Simulation summary

A neutral As vacancy (site 1 of 3) in In7As5Sb2 (Immm) (28-atom cell, from the pure elements) was studied in r2SCAN, where its E_f equals 0.06 eV.

A neutral Ru vacancy (next to 4 Al, 3 Ta and 1 Ti) in Ti2TaRu6Al3 (P-3m1) (36-atom cell, from the pure elements) was studied in PET-OMAD-S (machine-learned potential), where its E_f equals 2.41 eV.

A neutral Ga interstitial in orthorhombic GaBa2Si3 (Fmmm) (24-atom host supercell, chemical potentials taken from the elemental phases) was studied in OFR2 (remark: doubtful: it includes the strain energy of another functional's geometry), where its E_f equals 3.36 eV.

A neutral O vacancy (next to 4 Cd and 2 Zn) in Cd3ZnO4 (Cmmm) (32-atom cell, from the pure elements) was studied in HSE06 (remark: doubtful: it includes the strain energy of another functional's geometry), where its E_f equals 2.86 eV.

Within PBEsol, neutral Mg on the Ta site in rhombohedral Ta3Mg5N8 (R-3m) (32-atom host supercell, chemical potentials taken from the elemental phases) is found to have an E_f of 2.82 eV.

A neutral Ir vacancy defect in tetragonal Zn3IrSc4 (P4/mmm) (32-atom host supercell, chemical potentials taken from the elemental phases) was studied in PBEsol, where its E_f equals 2.82 eV.

Within HSE06, a neutral Cu vacancy defect in orthorhombic CuAg7 (Cmmm) (silver-rich, 32 atoms/cell) (remark: doubtful: it includes the strain energy of another functional's geometry) is found to have an E_f of 0.80 eV.

Within PBEsol, a neutral Sn vacancy defect (site 2 of 2) in a sheet of Sn3NbS8 (36-atom host supercell, chemical potentials taken from the elemental phases) is found to have an E_f of 4.46 eV.